First-principles data

## ordered Ta2Ge0.5Si0.5(101) surface in P4/mcc, #124, 5.9 Å slab
rev-vdW-DF2 results
work function: 4.22 eV

## Hf8C3N2 in C2/m, #12, neutral vacant hafnium site (next to 3 C and 1 N), 26-site supercell
DFT-HSE06 results
density of states N(E) averaged over approximately EF ± 0.4 eV: 0.291 states/eV per atom

## CoPd3Zr2Si4 in C222, #21
DFT-r2SCAN results
density of states N(E) averaged over approximately EF ± 0.4 eV: 0.406 states/eV per atom
near-EF spin polarization: 4.91 %
shear modulus (VRH average): 76.52 GPa
Young's modulus E in the Hill approximation: 199.5 GPa
largest local magnetic moment (spin contribution): 1.244 μB
formation energy referenced to the I4/mmm phases of Co2ZrSi2 and Pd2ZrSi2: 13.66 meV atom⁻¹

## YSc2In3N6 in P4/mmm, #123, lanthanum on the yttrium site, site fraction 1/4
DFT-PBEsol results
calculated gap between the highest occupied and lowest unoccupied levels: 0.000 eV

## Fe6NiPtN2 in Fm-3m, #225
TM results
density of states N(E) averaged over approximately EF ± 0.4 eV: 0.831 states/eV per atom
near-EF spin polarization: -64.89 %
largest local magnetic moment (spin contribution): 2.518 μB
formation energy referenced to the Pm-3m phases of Fe3PtN and Fe3NiN: 4.002 meV atom⁻¹

## BiO2(001) surface in C2/c, #15, 14.6 Å slab
DFT-r2SCAN results
work function: 6.65 eV

## BaMgLa2O5 in Immm, #71
r2SCAN+SOC results
calculated widest DOS gap near the Fermi level EF: 3.061 eV
calculated gap between the highest occupied and lowest unoccupied levels: 3.061 eV

## Y3NiSn5 in P-62m, #189
DFT-HSE06 results
density of states N(E) averaged over approximately EF ± 0.2 eV: 0.448 states/eV per atom